Within HSE06-D3(BJ)//r²SCAN+rVV10, the etch step *Ga + *OH + HF(g) → *Ga-F + H2O(g) (HF turning OH into H2O; once the site has reacted with 1 HF) on bare (010) surface of β-Ga2O3 (1.37 nm² cell) (remark: the surface is metastable, as it has a lower form) is found to have a theoretical gap between the highest occupied and lowest unoccupied levels of the thin slab before reaction, including surface states of 3.04 eV, a highest occupied orbital energy of the initial slab on the absolute vacuum scale of -7.33 eV, a position of the slab's lowest empty level prior to reaction, with the vacuum level set to zero of -4.30 eV, a theoretical thin-slab energy gap at the reaction saddle point, taking surface states into account of 3.09 eV, a theoretical thin-slab band gap including surface states after the reaction step and removal of any gaseous product of 3.06 eV and a slab HOMO energy vs. vacuum after reaction, with any gas-phase product removed of -7.50 eV. Within PBEsol at r²SCAN's lattice, Cl on O's site next to interstitial H in Cu2O (Pn-3m) (charge -2, C1 symmetry, local vibrational mode: the highest of 3, mainly a stretch of Cu-H) (remark: the structure may be metastable in r2SCAN) is found to have an ω_harm of 1575 cm^-1. Within ωB97M-V/SMD//B3LYP-D4, the second intermediate in the aqueous cleavage of the Si-Sn bond of SiH2(OH)-SnH3 (a cluster model of SiGeSn) by F⁻ (3 further explicit waters, etchant at 1 mol/L, associative path; at this point: with the bond broken and a new group on the center) is found to have an intrinsic atomic orbital partial charge on the central silicon atom of 1.43 e, an IAO charge on the leaving Sn of -0.15 e and a Wiberg bond index of the newly formed Si–F bond of 0.59. Within HISS + transition-state theory with a kT/h prefactor, a Ge dangling bond back-bonded to three O atoms near the GeO2/Ge(001) interface (3.7 Å into the amorphous GeO2 from interface 2, total charge 0, reaction: Ge• + H2O → Ge-OH + H) (remark: one path at one site in one model; the released atom ends up bonded, not free; not checked against measurements) is found to have a decadic logarithm of the ZPVE-corrected rate constant of the reverse reaction in s⁻¹ at 125 °C of -7.9 and a decadic logarithm of the ZPVE-corrected rate constant of the reverse reaction in s⁻¹ at 400 °C of 0.8. Within harmonic transition-state theory on r²SCAN+rVV10//rev-vdW-DF2, the reaction Ru(MeCp)2* → Ru(cyclo[C(CH2)CHCHCHCH])(MeCp)* + H* on Ru(0001) precovered with 7.5 O per nm² (1.59 nm² cell) (remark: the same calculation in rev-vdW-DF2 missed its lab check on clean surfaces' barriers; the barrier may be too high, as the path starts above the reactants' lowest state; may be too fast, as any rise to the separated fragments isn't counted) is found to have a log₁₀ of the forward rate constant k_f (s⁻¹) at 200 °C of 5.0, a log₁₀ of the forward rate constant k_f (s⁻¹) at 300 °C of 6.3 and a log₁₀ of the forward rate constant k_f (s⁻¹) at 400 °C of 7.3. The Ti_Hf–H_i center in ordered Hf0.5Zr0.5O2 (#7) (polar orthorhombic phase, Hf and Zr in alternate (001) planes, charge -3, C1 symmetry, local vibrational mode: the highest of 3) was studied in r²SCAN, where its harmonic frequency shift on replacing the defect's hydrogen with deuterium equals -441.5 cm^-1 and its ν(H)/ν(D) (harmonic, H → D at the defect) equals 1.400. Within RPBE//rev-vdW-DF2, Ir(acac)(CO)2_ad → Ir(CH3C(O)CC(CH3)O)(CO)2_ad + H_ad on iridium (111) bearing 15.5 preadsorbed Zn per nm² (1.61 nm² cell, acac: acetylacetonate) (remark: the reactant is unbound in this method, so this means little) is found to have an energy barrier for the surface reaction from the adsorbed initial state of 3.78 eV. Within GGA-PBEsol, the band of the Si-H stretch of SiH bonded to three Si (4 modes per cell) at the reacting site after the step GeCl4(g) → GeCl3* + Cl* (at two bonded surface atoms (bare Si and bare Si)) on otherwise H-passivated (110) surface of Si (1.3 nm² cell) (remark: the product may have lower forms) is found to have an ω_harm (intensity-weighted mean) of 2117 cm^-1. A Hf atom (bonded to 6 O at 1.96 to 2.15 Å; 5.2 Å from the defect's centre; 1.3 Å into the amorphous HfO2 from the SiO2/HfO2 interface nearest the channel's lower face) at interstitial H (charge +1; 0.2 Å into the amorphous SiO2 from the SiO2/HfO2 interface nearest the channel's lower face) in a stack of HfO2-on-SiO2 dielectric stack on the (110) surface of silicon was studied in HSE06 ΔSCF (remark: atoms' shifts narrowly missed their lab check; one small model of the interface; without the defect, a final state kept from drawing electrons into an empty level; a final state kept from drawing electrons into an empty level; the frozen core made Hf's shifts 21% too large in test molecules), where its Hf 4f core-level shift relative to the same atom in the defect-free structure equals 0.01 eV. The reaction N-H* + MgCp2 → N-Mg(C5H5)* + CpH (first ligand exchange) on α-cristobalite SiO2(101) with 4.9 NH2 per nm² (1.63 nm² cell) was studied in r²SCAN+rVV10 (remark: this method missed its lab check on barriers; the surface is metastable, as it has a lower form), where its activation energy E_a measured from the adsorbed state equals 0.86 eV, its relative energy of the TS (separated reactants = 0) equals -0.12 eV, its reverse barrier (from the adsorbed state) equals 0.39 eV and its overall ΔE‡ including the desorption step (greatest rise from any state to any that follows it) equals 0.86 eV. Within r²SCAN ΔSCF on r²SCAN+rVV10 geometries, a C atom (in C8H13Pt; bonded to H, 2 C and Pt, and to Ta of the surface) of reacted Pt(MeCp)Me3 (split into C8H13Pt (on Ta) and CH3 (on Ta)) on bare Ta(110) (coverage 0.81 per nm²) (remark: not checked against measurements; other products may be lower) is found to have a core-level C 1s binding-energy shift (relative to C bonded to H, 2 C and Pt in gaseous Pt(MeCp)Me3, a mean over 2 such atoms, after adding the adsorbate-free surface's work function) of -1.03 eV, an initial-state part of the C 1s shift (relative to C bonded to H, 2 C and Pt in gaseous Pt(MeCp)Me3, a mean over 2 such atoms, after adding the adsorbate-free surface's work function) of 1.17 eV and a final-state (screening) part of the C 1s shift (relative to C bonded to H, 2 C and Pt in gaseous Pt(MeCp)Me3, a mean over 2 such atoms, after adding the adsorbate-free surface's work function) of -2.20 eV. diffusion of the interstitial N along the coincidence interface of B20 CoSi(001) with Ti-terminated TiN(111) (matched at 6:15 surface cells, rotated by 0°, TiN strained by 1.5% and -2.4%) was studied in RPBE (remark: the same calculation in r2SCAN missed its lab check; an idealized interface; not relaxed in its magnetic state; the interface was relaxed in a higher electronic state), where its activation energy for migration along [100] equals 1.35 eV, its activation energy for migration along [010] equals 1.60 eV, its minimum migration barrier over directions, relative to the bulk value equals 0.42 eV and its migration barrier in the easiest direction minus the bulk's, plus the segregation energy equals -2.97 eV. Os_C in cubic diamond (C) (charge +1, spin 1/2, about D2d symmetry, nucleus: C with 4 C at 1.54 to 1.56 Å, 2.97 Å from the atom with the most spin, mean of 4 alike) was studied in DD-PBE0 on HSE06 geometries, where its carbon-13 contact hyperfine coupling equals -0.95 MHz, its axial component b of the carbon-13 hyperfine tensor (A∥ = a + 2b) equals 0.71 MHz and its net spin within the atom's Voronoi cell equals 0.001 electrons. a 4-atom Re cluster on bare RuAl(110) (lowest form found, unreacted with the surface) was studied in GGA-PBEsol (remark: the same calculation in r2SCAN+rVV10 missed its lab check), where its island binding energy per atom with respect to well-separated adatoms (> 0 if bound) equals 0.72 eV, its ΔE for detaching one adatom to infinite separation on the surface equals 1.72 eV, its energy per atom above the bulk-metal reference equals 1.55 eV, its E_b/n relative to isolated gas-phase atoms (positive = bound) equals 7.24 eV and its energy to split into supported clusters of 2 and 2 atoms equals 1.48 eV. Within r²SCAN, the substitutional Mn-Cl pair (both on Cu sites) in Cu (#225) (108-site supercell, 3.74 Å apart, on lattice sites 3.57 Å apart, sharing 4 host neighbours) is found to have a magnetic moment on the Mn atom of 3.93 μB and a magnetic moment on the Cl atom of 0.00 μB. acac(ads) + N2H4(ads) → Hacac(ads) + NH2NH(ads) on Rh(100) (Hacac: acetylacetone (enol), acac: acetylacetonate) was studied in r²SCAN+rVV10//rev-vdW-DF2 (remark: not checked against measurements), where its ΔE of reaction with adsorbates at infinite separation equals -0.47 eV. Within r²SCAN with HSE06 band edges, Co on Hf's site in HfO2 (P42/nmc) (with the pure elements as reservoirs) (remark: not checked against measurements) is found to have a ΔH_f (E_F = E_VBM + E_g/2) of 7.23 eV and a favoured charge state with the Fermi energy at the middle of the band gap of -2 e. The reaction SiH2Cl2 → SiH2Cl* + Cl* (dissociative adsorption) on unpassivated Ge(100) p(2×2) surface with buckled dimers (1.28 nm² cell) was studied in transition-state theory on rev-vdW-DF2//r²SCAN+rVV10 (remark: r2SCAN+rVV10 missed its lab check on barriers; a barrierless path may exist), where its lg(r/s⁻¹) per free surface site, gas → TS, 1 Torr, 100 °C equals 1.2, its lg(r/s⁻¹) per free surface site, gas → TS, 1 Torr, 200 °C equals 1.1, its lg(r/s⁻¹) per free surface site, gas → TS, 1 Torr, 300 °C equals 1.0, its lg(r/s⁻¹) per free surface site, gas → TS, 1 Torr, 400 °C equals 1.0, its log10 k_ads→TS (k in s⁻¹) at 100 °C equals 7.5 and its log10 k_ads→TS (k in s⁻¹) at 200 °C equals 8.3. Pt on Si's site in 4H-SiC (P63mc) (4H polytype, charge -2, spin 1, on the hexagonal site of Si, about C3v symmetry, nucleus: Si with 4 C at 1.80 to 1.90 Å, 3.1 Å from the atom with the most spin, mean of 3 alike) was studied in r²SCAN on HSE06 geometries (remark: the ground state is unsure; the isotropic part lacks core polarization), where its Si-29 contact hyperfine constant equals -12.1 MHz and its silicon-29 dipolar hyperfine coupling constant (A∥ − A_iso)/2 equals -0.67 MHz. Au_Zn in zincblende ZnS (#216) (with the pure elements as reservoirs) was studied in rev-vdW-DF2 with HSE06 band edges (remark: not checked against measurements), where its ΔH_f (E_F = E_VBM + E_g/2) equals 2.55 eV and its favoured charge state with the Fermi energy at the middle of the band gap equals -1 e. F segregated at the Σ5 (210)[001] symmetric tilt grain boundary in fcc Au (substituting for Au 3.1 Å from the boundary plane, one solute atom per 0.76 nm²) was studied in r²SCAN (remark: this method missed its lab check), where its dopant or impurity segregation energy, bulk Au substitutional site as zero (negative if trapped) equals -0.24 eV. a zero-bias junction of w-Al0.67Sc0.33N(0001) with Ti-terminated TiN(111) on both sides (8 cation planes thick, ordered alloy with zigzag chains of the rarer cation, rock-salt TiN strained to fit the film, abrupt single-domain model, with Ru in place of the metal of the electrode's first plane at its top interface, polarized away from the top interface) was studied in HSE06 band edges on the r²SCAN+rVV10 line-up (remark: this method missed its lab check; the electrode is strained by up to 5.6%; an electrode reconstructed), where its electron SBH at the interface on the tail side of the polarization vector equals 2.03 eV, its conduction-band offset from the electrode Fermi level (P toward the interface) equals 2.00 eV, its p-type SBH (polarization away from the interface) equals 2.20 eV and its depth of the valence-band maximum below the electrode Fermi level (P toward the interface) equals 2.23 eV. the reaction AlI3* → AlI2* + I* on Al-terminated θ-CuAl2(001) precovered with 2.2 dmap per nm² (1.83 nm² cell, dmap: 1-dimethylamino-2-propoxide) was studied in RPBE//rev-vdW-DF2 (remark: the surface itself rearranges; the clean surface's cell may differ in width; the clean surface's value is doubtful), where its transition-state energy relative to that on the clean surface, both referenced to the gas phase equals 0.96 eV. Within r²SCAN on r²SCAN+rVV10 geometries, reacted SiH2Cl2 (split into ClH2Si (on O) and Cl (on Ta)) on OH-terminated amorphous Ta2O5 (4.7 OH nm⁻²) (coverage 0.79 per nm²) (remark: one small patch, and a learned potential made the glass; the surface is metastable, as it has a lower form; other products may be lower) is found to have a change in the vacuum energy level from the adsorbate-free to the adsorbate-covered surface of 0.60 eV. Within HSE06, B on O's site in MgZnO2 (Pmc21) (an ordered alloy, on the 2a site with 2 Mg + 2 Zn neighbours at a mean 1.98 Å) (remark: an unsure finite-size correction; the host's gap may be too narrow) is found to have a trap level E_t − E_v (5+/3+) of 1.50 eV and a trap depth E_c − E_t (5+/3+) of 2.37 eV. Within RPBE//rev-vdW-DF2, H2 adsorbed on the N(CH3)2-precovered Al-terminated Al3Ti(110) surface (3.6 N(CH3)2/nm²) (1.4 nm² cell) (remark: the same calculation in rev-vdW-DF2 missed its lab check on clean surfaces) is found to have an adsorbate binding energy (negative = attractive) of 0.01 eV and a change in adsorption energy relative to the clean surface (positive = weaker binding) of 0.00 eV. Within r²SCAN ΔSCF on HSE06 geometries, an O atom (bonded to 2 Hf at 2.04 to 2.21 Å and 1 Zr at 2.06 Å; 5.1 Å from the defect's centre; 2.8 Å into the amorphous Hf0.5Zr0.5O2 from the interface) at an O vacancy (charge -2; 5.6 Å into the amorphous Hf0.5Zr0.5O2 from the interface) in a stack of amorphous Hf0.5Zr0.5O2 on amorphous SiO2 (remark: atoms' shifts narrowly missed their lab check; one small model of the interface; includes a wider rearrangement of the stack) is found to have an O 1s core-level shift relative to the same atom in the defect-free structure of -0.26 eV. An O atom (bonded to 1 In and 2 Ga; 2.84 Å from the defect) at interstitial H (charge -1; as H on metal; nearest metals In at 1.7 Å, In at 2.3 Å, Ga at 3.0 Å, In at 3.1 Å and Ga at 3.1 Å) in amorphous In-Ga oxide (In:Ga = 1:2) was studied in LAK on r²SCAN geometries (remark: such values missed their lab check; a learned potential made the glass; usually not the lowest form at this charge), where its ¹⁷O quadrupole coupling constant (C_Q) equals 4.86 MHz. Within LAK with a full core hole on r²SCAN geometries, an O atom (neighbours In at 2.05 Å (which has 5 O), Zn at 2.05 Å (4 O), Zn at 2.06 Å (4 O), In at 2.16 Å (5 O); 2.5 Å from the defect) at an O vacancy (charge +2; the missing O was bonded to 2 In and 2 Zn; nearest metals In at 2.3 Å, In at 2.5 Å, Zn at 2.5 Å, Zn at 2.7 Å and Zn at 2.8 Å) in amorphous In-Ga-Zn-O (In:Ga:Zn = 5:1:3) (1 eV broadening, energy scale calibrated to ZnO's measured peak) (remark: not checked against measurements; a learned potential made the glass; includes a lasting rearrangement of the glass) is found to have a σ_peak (O K-edge absorption, 1st of 4 peaks) of 0.99 Mb, an O K-edge XANES peak height (absolute cross section, 2nd of 4 peaks) of 1.05 Mb, an O K-edge absorption cross section at the 3rd of 4 peaks of 0.68 Mb and an O K-edge XAS peak cross-section (peak 4 of 4) of 0.63 Mb. Within RPBE on r²SCAN+rVV10 geometries, a shorted capacitor of tetragonal (P4mm) PbTiO3 (001) on SrO-ended SrRuO3(001) and under SrO-ended SrVO3(001) (17 cation planes thick, ending in TiO2, cubic perovskite SrRuO3 and cubic perovskite SrVO3 strained to fit the film, abrupt single-domain model, polarized away from the top interface) (remark: the same calculation in HSE06 missed its lab check; carriers spilled into the film in r2SCAN+rVV10, so barriers and fields reflect a pinned band edge, not the interface) is found to have an electron SBH at the interface on the tail side of the polarization vector of 0.82 eV, a conduction-band offset from the electrode Fermi level (P toward the interface) of -0.29 eV, a p-type SBH (polarization away from the interface) of 0.88 eV and a depth of the valence-band maximum below the electrode Fermi level (P toward the interface) of 1.98 eV. CH3CCCCH2_ad on the RhAl(110) facet terminated by both Al and Rh and already bearing AlCl at a surface density of 4.9 nm⁻² (1.01 nm² cell) was studied in rev-vdW-DF2 (remark: this method missed its lab check on clean surfaces; an adsorbed state may be short-lived), where its formation energy w.r.t. CH4(g) + H2(g) equals 6.68 eV and its change in adsorption energy relative to the clean surface (positive = weaker binding) equals 0.85 eV. a Ge dangling bond (backed by two Si and one Ge) near the interface of SiO2 on relaxed Si0.25Ge0.75(001) (0.9 Å into the Si0.25Ge0.75 from interface 1, total charge 0, reaction: Ge• + HF → Ge-F + H) was studied in HSE06 + transition-state theory with a kT/h prefactor (remark: one path at one site in one model; the released atom ends up bonded, not free; an end point may not be fully relaxed; the products have a lower arrangement; not checked against measurements), where its decadic logarithm of the ZPVE-corrected rate constant of the reverse reaction in s⁻¹ at 125 °C equals 2.5 and its decadic logarithm of the ZPVE-corrected rate constant of the reverse reaction in s⁻¹ at 400 °C equals 7.0.